Calculated properties

crystal & method & remark & result \\
\hline
gas-phase reaction BH3 + H2S → BH2(SH) + H2 & PBE0-D3(BJ) & - & magnitude of the imaginary frequency at the transition state 728 cm^-1; R$_{TS}$(S-H) for bond breaking 1.566 angstrom; R$_{TS}$(B-H) for bond breaking 1.264 angstrom; interatomic distance of the forming hydrogen-hydrogen bond in the transition structure 1.174 angstrom; d$_{TS}$(B-S), forming bond 2.049 angstrom \\
the gas-phase reaction Al(MeCp)Cl2 → AlHCl2 + cyclo[C(CH2)CHCHCHCH] & PBE0-D3(BJ) & a bond opens before this saddle, over an unknown barrier & magnitude of the imaginary frequency at the transition state 416 cm^-1; r(C···H) of the scissile bond in the transition structure 1.929 angstrom; r(Al···C) of the scissile bond in the transition structure 2.287 angstrom; d$_{TS}$(Al-H), forming bond 1.642 angstrom \\
the gas-phase reaction Si(CH3)3(OCH(CH2N(CH3)2)(CH3)) → CH3N(CH3)CH2C(CH3)O + SiH(CH3)3 & PBE0-D3(BJ) & - & magnitude of the imaginary frequency at the transition state 452 cm^-1; r(C···H) of the scissile bond in the transition structure 1.423 angstrom; r(Si···O) of the scissile bond in the transition structure 2.396 angstrom; d$_{TS}$(Si-H), forming bond 1.633 angstrom \\
gas-phase reaction TaBr5 + NH3 → TaBr4(NH2) + HBr & PBE0-D3(BJ) & - & magnitude of the imaginary frequency at the transition state 241 cm^-1; R$_{TS}$(N-H) for bond breaking 1.614 angstrom; R$_{TS}$(Ta-Br) for bond breaking 3.335 angstrom; d$_{TS}$(Br-H), forming bond 1.524 angstrom; d$_{TS}$(Ta-N), forming bond 2.037 angstrom \\
the gas-phase reaction PH2(iBu) → PH3 + Me2C=CH2 & PBE0-D3(BJ) & - & magnitude of the imaginary frequency at the transition state 1341 cm^-1; R$_{TS}$(C-H) for bond breaking 1.395 angstrom; R$_{TS}$(P-C) for bond breaking 2.438 angstrom; d$_{TS}$(P-H), forming bond 1.665 angstrom \\
the gas-phase reaction GaMe2(NEtMe) → GaHMe2 + MeN=CHMe & PBE0-D3(BJ) & - & magnitude of the imaginary frequency at the transition state 597 cm^-1; R$_{TS}$(C-H) for bond breaking 1.700 angstrom; R$_{TS}$(Ga-N) for bond breaking 2.085 angstrom; d$_{TS}$(Ga-H), forming bond 1.701 angstrom \\
gas-phase reaction BMe2(OMe) → BHMe2 + HCHO & PBE0-D3(BJ) & - & magnitude of the imaginary frequency at the transition state 267 cm^-1; R$_{TS}$(C-H) for bond breaking 1.973 angstrom; R$_{TS}$(B-O) for bond breaking 2.079 angstrom; d$_{TS}$(B-H), forming bond 1.234 angstrom \\
gas-phase reaction GaH2(OH) → GaH + H2O & PBE0-D3(BJ) & - & magnitude of the imaginary frequency at the transition state 1456 cm^-1; R$_{TS}$(Ga-H) for bond breaking 1.625 angstrom; R$_{TS}$(Ga-O) for bond breaking 2.006 angstrom; d$_{TS}$(O-H), forming bond 1.410 angstrom \\
gas-phase reaction Y(OEt)3 → Y(OH)(OEt)2 + C2H4 & PBE0-D3(BJ) & - & magnitude of the imaginary frequency at the transition state 1480 cm^-1; R$_{TS}$(C-H) for bond breaking 1.595 angstrom; R$_{TS}$(O-C) for bond breaking 1.654 angstrom; d$_{TS}$(O-H), forming bond 1.121 angstrom \\
the gas-phase reaction GaEt3 + H2O → GaEt2(OH) + C2H6 & PBE0-D3(BJ) & - & magnitude of the imaginary frequency at the transition state 1330 cm^-1; R$_{TS}$(O-H) for bond breaking 1.222 angstrom; R$_{TS}$(Ga-C) for bond breaking 2.226 angstrom; d$_{TS}$(C-H), forming bond 1.439 angstrom; d$_{TS}$(Ga-O), forming bond 2.024 angstrom \\
gas-phase reaction Y(EtCp)3 + HF → Y(EtCp)2F + EtCpH & PBE0-D3(BJ) & - & magnitude of the imaginary frequency at the transition state 202 cm^-1; R$_{TS}$(F-H) for bond breaking 1.083 angstrom; R$_{TS}$(Y-C) for bond breaking 3.626 angstrom; d$_{TS}$(C-H), forming bond 1.519 angstrom; d$_{TS}$(Y-F), forming bond 2.264 angstrom \\
gas-phase reaction GeMe3(NHMe) → GeHMe3 + HN=CH2 & PBE0-D3(BJ) & - & magnitude of the imaginary frequency at the transition state 754 cm^-1; R$_{TS}$(C-H) for bond breaking 1.348 angstrom; R$_{TS}$(Ge-N) for bond breaking 2.342 angstrom; d$_{TS}$(Ge-H), forming bond 1.764 angstrom \\
the gas-phase reaction Se(OEt)2 + H2O → Se(OH)(OEt) + EtOH & PBE0-D3(BJ) & - & magnitude of the imaginary frequency at the transition state 148 cm^-1; R$_{TS}$(O-H) for bond breaking 1.576 angstrom; R$_{TS}$(Se-O) for bond breaking 2.136 angstrom; d$_{TS}$(O-H), forming bond 1.005 angstrom; d$_{TS}$(Se-O), forming bond 2.020 angstrom \\
gas-phase reaction Nb(NtBu)(OiPr)3 → Nb(NtBu)H(OiPr)2 + Me2CO & PBE0-D3(BJ) & - & magnitude of the imaginary frequency at the transition state 87 cm^-1; R$_{TS}$(C-H) for bond breaking 2.247 angstrom; R$_{TS}$(Nb-O) for bond breaking 2.356 angstrom; d$_{TS}$(Nb-H), forming bond 1.844 angstrom \\
gas-phase reaction Si(NHEt)(NMe2)3 → SiH(NMe2)3 + HN=CHMe & PBE0-D3(BJ) & - & magnitude of the imaginary frequency at the transition state 492 cm^-1; R$_{TS}$(C-H) for bond breaking 1.950 angstrom; R$_{TS}$(Si-N) for bond breaking 1.915 angstrom; d$_{TS}$(Si-H), forming bond 1.658 angstrom \\
gas-phase reaction Sb(NEt2)3 → SbH(NEt2)2 + EtN=CHMe & PBE0-D3(BJ) & - & magnitude of the imaginary frequency at the transition state 530 cm^-1; R$_{TS}$(C-H) for bond breaking 1.933 angstrom; R$_{TS}$(Sb-N) for bond breaking 2.368 angstrom; d$_{TS}$(Sb-H), forming bond 1.998 angstrom \\
the gas-phase reaction B(OMe)3 + H2S → B(OMe)2(SH) + MeOH & PBE0-D3(BJ) & - & magnitude of the imaginary frequency at the transition state 779 cm^-1; R$_{TS}$(S-H) for bond breaking 1.725 angstrom; R$_{TS}$(B-O) for bond breaking 1.522 angstrom; d$_{TS}$(O-H), forming bond 1.135 angstrom; d$_{TS}$(B-S), forming bond 2.365 angstrom \\
gas-phase reaction Si(iPr)F3 → SiHF3 + propene & PBE0-D3(BJ) & - & magnitude of the imaginary frequency at the transition state 618 cm^-1; R$_{TS}$(C-H) for bond breaking 1.771 angstrom; R$_{TS}$(Si-C) for bond breaking 2.104 angstrom; d$_{TS}$(Si-H), forming bond 1.574 angstrom \\
gas-phase reaction RuCp(allyl)(CO) + H2 → Ru(allyl)H(CO) + CpH & PBE0-D3(BJ) & - & magnitude of the imaginary frequency at the transition state 752 cm^-1; H-H distance of the breaking bond at the TS 1.532 angstrom; R$_{TS}$(Ru-C) for bond breaking 2.480 angstrom; d$_{TS}$(C-H), forming bond 1.526 angstrom; d$_{TS}$(Ru-H), forming bond 1.604 angstrom \\
gas-phase reaction AlH2(iPr) → AlH + C3H8 & PBE0-D3(BJ) & - & magnitude of the imaginary frequency at the transition state 888 cm^-1; R$_{TS}$(Al-H) for bond breaking 1.589 angstrom; R$_{TS}$(Al-C) for bond breaking 2.359 angstrom; d$_{TS}$(C-H), forming bond 1.831 angstrom \\
the gas-phase reaction CH3CH2NHCH3 → CH3NH2 + C2H4 & PBE0-D3(BJ) & - & magnitude of the imaginary frequency at the transition state 1033 cm^-1; r(C···H) of the scissile bond in the transition structure 1.738 angstrom; r(C···N) of the scissile bond in the transition structure 1.557 angstrom; d$_{TS}$(N-H), forming bond 1.138 angstrom \\
the gas-phase reaction Ta(NtBu)(NEtMe)3 + H2 → Ta(NtBu)H(NEtMe)2 + HNEtMe & PBE0-D3(BJ) & - & magnitude of the imaginary frequency at the transition state 1076 cm^-1; H-H distance of the breaking bond at the TS 0.978 angstrom; R$_{TS}$(Ta-N) for bond breaking 2.135 angstrom; d$_{TS}$(N-H), forming bond 1.382 angstrom; d$_{TS}$(Ta-H), forming bond 2.058 angstrom \\
gas-phase reaction Ta(CH3)3Cl2 → Ta(CH2)(CH3)Cl2 + CH4 & PBE0-D3(BJ) & - & magnitude of the imaginary frequency at the transition state 1247 cm^-1; r(C···H) of the scissile bond in the transition structure 1.532 angstrom; r(Ta···C) of the scissile bond in the transition structure 2.393 angstrom; d$_{TS}$(C-H), forming bond 1.457 angstrom \\
gas-phase reaction Zn(NEt2)2 + H2S → Zn(NEt2)(SH) + HNEt2 & PBE0-D3(BJ) & - & magnitude of the imaginary frequency at the transition state 126 cm^-1; R$_{TS}$(S-H) for bond breaking 1.434 angstrom; R$_{TS}$(Zn-N) for bond breaking 1.880 angstrom; d$_{TS}$(N-H), forming bond 1.726 angstrom; d$_{TS}$(Zn-S), forming bond 2.840 angstrom \\